DFT results

At the HSE06 at r²SCAN's lattice level, a vacancy–Si defect pair (v_Sb–Si_Sb) in gallium(III) antimonide (charge +2, Cs symmetry, local vibrational mode: the 3rd highest of 3, mainly a stretch of Ga-Si) shows a harmonic wavenumber for a supercell of 64 lattice sites with single-k-point sampling of 323 1/cm.

At the r²SCAN+rVV10 level, the band of the antisymmetric C-H stretch of CH3 bonded to C (one mode per cell) at the reacting site after the step Hf-O-H* + ZnEt2 → Hf-O-ZnEt* + C2H6 (earlier: HfCl4 binds at O-H and loses Cl as HCl, then H2O replaces the grafted group's Cl with OH, releasing HCl (three times)) on Q³ α-cristobalite SiO2(101) surface (4.9 SiOH nm⁻²) (1.6 nm² supercell) (remark: such values missed their lab check in r2SCAN+rVV10; the product may have lower forms) shows a harmonic frequency of 3087 1/cm, a band position with Morse anharmonic correction of 2953 1/cm and a harmonic frequency with H replaced by D of 2285 1/cm.

At the r²SCAN+rVV10 level, the band of the twist of CH2 bonded to three Ru (mixed with the antisymmetric Ru-C stretch of CH2 bonded to three Ru; one mode per cell) at the reacting site after the step Me* → CH2* + H* (earlier: Me is adsorbed alone) on Ru(0001) (clean) (1.0 nm² supercell) (remark: such values missed their lab check in r2SCAN+rVV10; the product may have lower forms) shows a harmonic frequency of 423 1/cm.

At the r²SCAN+rVV10 level, the band of the Mo-O stretch of O bonded to Mo (one mode per cell) at the reacting site before the step O-MoF5* + H2O → O-MoF4(OH)* + HF (earlier: MoF6 binds at O-H and loses F as HF) on hydroxylated monoclinic HfO2(-111), with 2.3 terminal OH and 2.3 bridging OH per nm² (1.3 nm² cell) (remark: such values missed their lab check in r2SCAN+rVV10; other bonds also changed, which the equation doesn't show) shows a harmonic frequency of 1031 1/cm and a harmonic frequency with H replaced by D of 1031 1/cm.

According to r²SCAN+rVV10, a loss peak (mostly the O-H stretch of hydrogen-bonded OH bonded to two Al; the lower in wavenumber of 2 such) in the infrared difference spectrum (after less before, reacting groups only, field normal to the surface, 20 cm-1 line width) of the step O-SiMe3* + ZnEt2 → O-ZnEt* + SiMe3Et (earlier: SiMe3(NMe2) binds at O-H and loses NMe2 as HNMe2) on hydroxylated α-Al2O3(0001), with 15.3 bridging OH per nm² (1.4 nm² cell) (remark: such values missed their lab check in r2SCAN+rVV10; the product may have lower forms) has a harmonic frequency of 3590 1/cm.

According to GGA-PBEsol, the band of the bend of CH bonded to two C and Hf (the 6th highest in wavenumber of 6 such; 2 modes per cell) at the reacting site after the step Si-H* + Hf(MeCp)2Me(OMe) → Si-Hf(MeCp)2(OMe)* + CH4 on dimerized Si(100) slab (2×1 reconstruction, one terminal H per dimer atom) (1.2 nm² supercell) (remark: the product may have lower forms) has an intensity-weighted harmonic frequency ΣI_iω_i/ΣI_i of 773 1/cm.

According to rev-vdW-DF2, the band of the N-H stretch of weakly hydrogen-bonded NH bonded to three Ga (one mode per cell) at the reacting site after the step N-H* + SiMe3(NMe2) → N-SiMe3* + HNMe2 on GaN(10-10), with one NH2 on each top Ga and one H on each top N (1.0 nm² cell) (remark: the product may have lower forms) has a harmonic frequency of 3294 1/cm.

According to rev-vdW-DF2, the band of the skeletal bend at C bonded to O and Ru (mixed with the antisymmetric Ru-C stretch of C bonded to O and Ru; skeletal bend at Ru bonded to six C and N; the lower in wavenumber of 2 such; one mode per cell) at the reacting site after the step Ru(chd)(CO)3 → Ru(chd)(CO)2* + CO (chd = 1,3-cyclohexadiene) on NH2/NH-terminated β-Si3N4(0001) (6.0 NH2 nm⁻², 6.0 NH nm⁻²) (1.5 nm² supercell) (remark: such values missed their lab check in r2SCAN+rVV10; the product may have lower forms) has a harmonic frequency of 438 1/cm.

According to RPBE at r²SCAN's lattice, C on O's site next to Ga on In's site in bixbyite In2O3 (Ia-3) (charge +4, C1 symmetry, local vibrational mode: the highest of 3 found about its light atoms, an asymmetric O-C-O stretch) (remark: its lab check passed, but had no case like this; the defect has a further local mode, which wasn't calculated) has a harmonic vibrational frequency of 1449 1/cm.

According to GGA-PBEsol, the band of the Mo-O stretch of O bonded to Mo (one mode per cell) at the reacting site after the step MoO2Cl2 → MoO2Cl* + Cl* on clean Ge(100)-p(2×2) with buckled dimers (1.3 nm² supercell) (remark: the product may have lower forms) has a harmonic frequency of 962 1/cm.

According to r²SCAN+rVV10, the band of the twist of BH2 bonded to two Si (mixed with the wag of H bonded to B and Si; one mode per cell) at the reacting site after the step B2H6(g) → BH3* + BH3(g) (at the two atoms of one dimer (bare Si and bare Si)) on Si0.25Ge0.75(001)-(2×1) with all other surface sites capped by H (2.5 nm² supercell) (remark: the product may have lower forms) has a harmonic frequency of 934 1/cm and a harmonic frequency with H replaced by D of 671 1/cm.

According to GGA-PBEsol, the band of the O-H stretch of hydrogen-bonded OH bonded to Ga and In (one mode per cell) at the reacting site after the step O-GaMe2* + H2O → O-GaMe(OH)* + CH4 (earlier: GaMe3 binds at O-H and loses Me as CH4) on amorphous InGaZnO4 with a surface OH density of 6.9 nm⁻² (1.2 nm² supercell) (remark: such values missed their lab check in r2SCAN+rVV10; one small patch, and a learned potential made the glass; the product may have lower forms) has a harmonic frequency of 3256 1/cm.